{"formula": "InGa2AlAs4", "sg": "Pm", "case": "Hg substituting for Ga (site 2 of 2), 1 in 8", "xc": "r²SCAN", "ΔE_sub [eV]": 1.7}
{"formula": "zirconium telluride (Zr₇Te)", "sg": "Fm-3m", "case": "Br substituting for Te, 1/4 substitution", "xc": "r2SCAN-L", "remark": "doubtful: it includes the strain energy of another functional's geometry", "ΔE_sub [eV]": 1.9}
{"formula": "Nb6Mo5Al", "sg": "C2/m", "case": "Ti substituting for Nb (next to 2 Al, 6 Mo and 6 Nb), 1 in 12", "xc": "GGA-PBEsol", "ΔE_sub [eV]": -0.2}
{"formula": "SbSe", "sg": "P-3m1", "case": "Cl substituting for Se (site 3 of 3), 1 in 24", "xc": "LDA", "remark": "doubtful: it includes the strain energy of another functional's geometry", "ΔE_sub [eV]": -0.2}
{"formula": "Sr2SnO4", "sg": "Cmce", "case": "Zr substituting for Sr, 1 in 8", "xc": "GGA-PBEsol", "ΔE_sub [eV]": 0.3}
{"formula": "titanium germanide (Ti₅Ge₃)", "sg": "P6₃/mcm", "case": "Cd substituting for Ge, 1/12 substitution", "xc": "PET-OMAD-S (machine-learned potential)", "ΔE_sub [eV]": 2.6}
{"formula": "ScCoCuSn", "sg": "F-43m", "case": "Au substituting for Cu, 1 in 8", "xc": "LDA", "remark": "doubtful: it includes the strain energy of another functional's geometry", "ΔE_sub [eV]": 0.0}
{"formula": "chalcopyrite magnesium germanium diarsenide", "case": "In substituting for Ge, 1/8 substitution", "xc": "r2SCAN+D3(BJ)", "remark": "doubtful: it includes the strain energy of another functional's geometry", "ΔE_sub [eV]": 0.4}
{"formula": "intermetallic Mg₁₄InSn", "sg": "P4/mmm", "case": "Cd substituting for Mg (site 2 of 5), 1/28 substitution", "xc": "LDA", "remark": "doubtful: it includes the strain energy of another functional's geometry", "ΔE_sub [eV]": -0.3}
{"formula": "YbZn11", "sg": "I41/amd", "case": "Cd substituting for Zn (site 1 of 3), 1 in 22", "xc": "HSE", "remark": "doubtful: it includes the strain energy of another functional's geometry", "ΔE_sub [eV]": 0.0}
{"formula": "strontium gallium silicide (Sr₄GaSi₃)", "sg": "Pmm2", "case": "Ge substituting for Si (site 1 of 3), 1/12 substitution", "xc": "HSE", "remark": "doubtful: it includes the strain energy of another functional's geometry", "ΔE_sub [eV]": -0.3}
{"formula": "sodium barium ruthenium oxide (NaBa₃Ru₂O₉)", "sg": "P-3m1", "case": "Ca substituting for Ba (site 1 of 2), 1/6 substitution", "xc": "r²SCAN", "ΔE_sub [eV]": 0.7}
{"formula": "potassium tantalum oxide (KTaO₃)", "sg": "Pm-3m", "case": "Re substituting for Ta, 1/7 substitution", "xc": "HSE", "remark": "doubtful: it includes the strain energy of another functional's geometry", "ΔE_sub [eV]": 6.3}
{"formula": "Pd2Cu2Sn", "sg": "C2/m", "case": "Pt substituting for Pd, 1 in 12", "xc": "LDA", "remark": "doubtful: it includes the strain energy of another functional's geometry", "ΔE_sub [eV]": 0.1}
{"formula": "hexagonal lanthanum(III) oxide", "sg": "P-3m1", "case": "Br substituting for O (4-fold site), 1/27 substitution", "xc": "r²SCAN", "ΔE_sub [eV]": 6.2}
{"formula": "Pt₃SSe₃Te₂", "sg": "Cm", "case": "Sb substituting for Te (site 2 of 2), 1/12 substitution", "xc": "rVV10", "ΔE_sub [eV]": -0.1}